{"formula": "(100)-oriented SrZn2AlSi surface", "sg": "I4mm, No. 107", "case": "8.5 Å film", "xc": "DFT-PBEsol", "surface formation energy [J/m2]": 1.02}
{"formula": "(100)-oriented BaIrGe surface", "sg": "P4/nmm, No. 129", "case": "6.3 Å film", "xc": "HISS+SOC", "remark": "doubtful: it includes the strain energy of another functional's geometry", "surface formation energy [J/m2]": 0.85}
{"formula": "AuAg4", "sg": "I4/mmm", "case": "(101) surface, 8.5 Å film", "xc": "DFT-PBEsol", "surface formation energy [J/m2]": 1.20}
{"formula": "(001)-oriented WCr surface", "sg": "P4/nmm, No. 129", "case": "12.0 Å film", "xc": "DFT-PBEsol", "surface formation energy [J/m2]": 4.11}
{"formula": "(11-20)-oriented SrPd2Al surface", "sg": "R-3m, No. 166", "case": "8.7 Å film", "xc": "optB88-vdW", "remark": "doubtful: it includes the strain energy of another functional's geometry", "surface formation energy [J/m2]": 1.08}
{"formula": "(010)-oriented CaTi2N3 surface", "sg": "Immm, No. 71", "case": "10.3 Å film", "xc": "DFT-PBEsol", "surface formation energy [J/m2]": 1.29}
{"formula": "SrMg2Au4Al", "sg": "R-3m", "case": "(10-10) surface, 3.9 Å film", "xc": "DFT-HSE06", "remark": "doubtful: it includes the strain energy of another functional's geometry", "surface formation energy [J/m2]": 0.84}
{"formula": "(100)-oriented TiPt3 surface", "sg": "I4/mmm, No. 139", "case": "3.9 Å film", "xc": "DFT-HSE06", "remark": "doubtful: it includes the strain energy of another functional's geometry", "surface formation energy [J/m2]": 2.30}
{"formula": "(001)-oriented IrCo4 surface", "sg": "I4/mmm, No. 139", "case": "8.5 Å film", "xc": "DFT-HSE06", "remark": "doubtful: it includes the strain energy of another functional's geometry", "surface formation energy [J/m2]": 2.02}
{"formula": "(10-10)-oriented Sc6RuGa2 surface", "sg": "P-62m, No. 189", "case": "19.8 Å film", "xc": "BEEF-vdW", "remark": "doubtful: it includes the strain energy of another functional's geometry", "surface formation energy [J/m2]": 1.29}
{"formula": "(0001)-oriented Ba3RhC3N3 surface", "sg": "P63/m, No. 176", "case": "11.5 Å film", "xc": "optPBE-vdW", "remark": "doubtful: it includes the strain energy of another functional's geometry", "surface formation energy [J/m2]": 0.63}
{"formula": "Y2HfGa2", "sg": "P4/mbm", "case": "(100) surface, 18.2 Å film", "xc": "HSE12s", "remark": "doubtful: it includes the strain energy of another functional's geometry", "surface formation energy [J/m2]": 1.78}
{"formula": "(100)-oriented CdSnO2 surface", "sg": "P21/m, No. 11", "case": "11.9 Å film", "xc": "DFT-r2SCAN", "surface formation energy [J/m2]": 0.60}
{"formula": "(010)-oriented Cs2Cu2SSe surface", "sg": "Amm2, No. 38", "case": "10.7 Å film", "xc": "vdW-DF3-opt1", "remark": "doubtful: it includes the strain energy of another functional's geometry", "surface formation energy [J/m2]": 0.31}
{"formula": "FeCoPt4Ni4", "sg": "P4mm", "case": "(110) surface, 3.8 Å film", "xc": "EAM (force field)", "surface formation energy [J/m2]": 2.46}
{"formula": "GdPtSi", "sg": "I41md", "case": "(110) surface, 11.6 Å film", "xc": "DFT-HSE06", "remark": "doubtful: it includes the strain energy of another functional's geometry", "surface formation energy [J/m2]": 1.35}
{"formula": "CaAl2Se4", "sg": "I422", "case": "(100) surface, 7.4 Å film", "xc": "SCAN", "remark": "doubtful: it includes the strain energy of another functional's geometry", "surface formation energy [J/m2]": 0.18}
{"formula": "Cd2SeTe", "sg": "P4/nmm", "case": "(100) surface, 8.3 Å film", "xc": "PBEsol+D3(BJ)", "remark": "doubtful: it includes the strain energy of another functional's geometry", "surface formation energy [J/m2]": 0.50}
{"formula": "(11-20)-oriented BaCu2In surface", "sg": "R-3m, No. 166", "case": "4.5 Å film", "xc": "DFT-PBEsol", "surface formation energy [J/m2]": 0.82}
{"formula": "(010)-oriented Co3Cu4 surface", "sg": "Imm2, No. 44", "case": "8.9 Å film", "xc": "DFT-PBEsol", "surface formation energy [J/m2]": 2.27}
{"formula": "(110)-oriented NbRu3Ge2 surface", "sg": "P4/mmm, No. 123", "case": "8.5 Å film", "xc": "DFT-PBEsol", "surface formation energy [J/m2]": 1.82}
{"formula": "(100)-oriented TiNi2Cu surface", "sg": "Pmmn, No. 59", "case": "4.2 Å film", "xc": "DFT-HSE06", "remark": "doubtful: it includes the strain energy of another functional's geometry", "surface formation energy [J/m2]": 1.98}
{"formula": "(010)-oriented CdZnO2 surface", "sg": "Pna21, No. 33", "case": "13.7 Å film", "xc": "PBEsol+U", "remark": "doubtful: it includes the strain energy of another functional's geometry", "surface formation energy [J/m2]": 0.94}
{"formula": "(100)-oriented layered perovskite distrontium ruthenate surface", "sg": "I4/mmm, No. 139", "case": "9.6 Å film", "xc": "SevenNet-l3i5 (machine-learned potential)", "surface formation energy [J/m2]": 0.89}